Relaxed structures from a DFT study of the recoil ejection of H from the surface of Si(111), with one H on each top Si atom, then modified (added HF: 2.6 per nm²)

They can include metastable forms, forms that only their symmetry keeps from distorting, and reference structures, such as a clean host or a free molecule. Many lattices were held, and may come from another functional. Learned potentials proposed many of the starting structures, and made any amorphous part.

A slab (3 F, 21 H and 54 Si atoms), relaxed in PBEsol with the first 27 atoms held:
78
Lattice="11.531 0 0 -5.7655 9.9861 0 0 0 25.6" pbc="T T F"
H 1.922 1.11 2
H 5.765 1.11 2
H 9.609 1.11 2
H 0 4.438 2
H 3.844 4.438 2
H 7.687 4.438 2
H -1.922 7.767 2
H 1.922 7.767 2
H 5.766 7.767 2
Si 1.922 1.11 3.496
Si 5.765 1.11 3.496
Si 9.609 1.11 3.496
Si 0 4.438 3.496
Si 3.844 4.438 3.496
Si 7.687 4.438 3.496
Si -1.922 7.767 3.496
Si 1.922 7.767 3.496
Si 5.766 7.767 3.496
Si 0 0 4.28
Si 3.844 0 4.28
Si 7.687 0 4.28
Si -1.922 3.329 4.28
Si 1.922 3.329 4.28
Si 5.766 3.329 4.28
Si -3.844 6.657 4.28
Si 0 6.657 4.28
Si 3.844 6.657 4.28
Si 3.863 0.011 6.608
Si 11.528 0.001 6.621
Si -1.921 3.327 6.637
Si 1.919 3.328 6.628
Si 5.762 3.328 6.636
Si -0.001 6.653 6.629
Si 3.836 6.654 6.628
Si 7.687 6.654 6.623
Si 1.919 9.984 6.634
Si -3.821 8.889 7.349
Si 0.005 2.21 7.418
Si 3.834 2.214 7.418
Si 7.686 2.217 7.422
Si 1.919 5.543 7.423
Si -1.927 5.553 7.417
Si 5.763 5.554 7.411
Si -0.007 8.87 7.416
Si 3.847 8.872 7.41
H -3.761 8.924 8.857
Si -0.01 2.205 9.765
Si 3.841 2.204 9.768
Si 7.681 2.215 9.772
Si -1.939 5.546 9.765
Si 1.905 5.538 9.774
Si 5.754 5.51 9.76
Si -0.013 8.882 9.765
Si 3.807 8.885 9.76
Si 5.762 1.106 10.545
Si 9.601 1.108 10.546
Si -0.032 4.419 10.503
Si 3.837 4.418 10.511
Si 7.684 4.431 10.546
Si 1.901 7.772 10.509
H -4.657 8.398 10.469
Si 5.586 7.661 10.65
Si 1.914 1.454 10.86
Si -1.617 7.583 10.864
H -3.847 9.971 11.147
H -2.884 8.319 11.174
H -0.044 4.412 12.011
H 3.862 4.408 12.019
H 1.904 7.801 12.016
H 5.76 1.104 12.053
H 9.603 1.099 12.053
H 7.676 4.434 12.053
H 1.917 2.171 12.186
H -0.977 7.218 12.179
Si 5.403 7.561 12.97
F 4.08 6.832 13.497
F 6.636 6.779 13.625
F 5.407 9.023 13.622

A slab (3 F, 21 H and 54 Si atoms), relaxed in RPBE with the first 27 atoms held:
78
Lattice="11.531 0 0 -5.7655 9.9861 0 0 0 25.6" pbc="T T F"
H 1.922 1.11 2
H 5.765 1.11 2
H 9.609 1.11 2
H 0 4.438 2
H 3.844 4.438 2
H 7.687 4.438 2
H -1.922 7.767 2
H 1.922 7.767 2
H 5.766 7.767 2
Si 1.922 1.11 3.496
Si 5.765 1.11 3.496
Si 9.609 1.11 3.496
Si 0 4.438 3.496
Si 3.844 4.438 3.496
Si 7.687 4.438 3.496
Si -1.922 7.767 3.496
Si 1.922 7.767 3.496
Si 5.766 7.767 3.496
Si 0 0 4.28
Si 3.844 0 4.28
Si 7.687 0 4.28
Si -1.922 3.329 4.28
Si 1.922 3.329 4.28
Si 5.766 3.329 4.28
Si -3.844 6.657 4.28
Si 0 6.657 4.28
Si 3.844 6.657 4.28
Si 3.863 0.011 6.629
Si 11.522 0.005 6.643
Si 7.687 6.646 6.644
Si -1.918 3.33 6.667
Si 1.918 3.329 6.654
Si 5.759 3.328 6.664
Si -0.003 6.655 6.654
Si 3.837 6.655 6.655
Si 1.918 9.98 6.664
Si -3.828 8.885 7.359
Si 0.009 2.21 7.477
Si 3.831 2.212 7.471
Si 7.686 2.217 7.466
Si 1.917 5.546 7.473
Si -1.926 5.557 7.477
Si 5.762 5.556 7.472
Si -0.012 8.869 7.474
Si 3.85 8.87 7.473
H -3.776 8.915 8.855
Si 3.831 2.197 9.846
Si 7.678 2.212 9.837
Si 1.905 5.538 9.847
Si 5.752 5.517 9.849
Si -0.018 8.879 9.847
Si -0.005 2.199 9.852
Si -1.941 5.549 9.852
Si 3.815 8.877 9.85
Si 5.758 1.106 10.636
Si 9.597 1.107 10.638
Si -0.032 4.417 10.6
Si 3.836 4.413 10.602
Si 7.682 4.426 10.64
Si 1.9 7.772 10.605
H -4.686 8.385 10.614
Si 5.572 7.651 10.798
Si 1.915 1.458 10.983
Si -1.612 7.581 10.982
H 1.925 0.007 11.293
H -2.864 8.31 11.305
H 5.762 1.105 12.141
H 9.588 1.111 12.142
H -0.038 4.414 12.103
H 3.857 4.402 12.105
H 7.68 4.417 12.143
H 1.896 7.797 12.107
H 1.923 2.167 12.306
H -0.985 7.229 12.3
Si 5.426 7.571 13.149
F 4.102 6.837 13.699
F 6.684 6.796 13.797
F 5.439 9.051 13.794
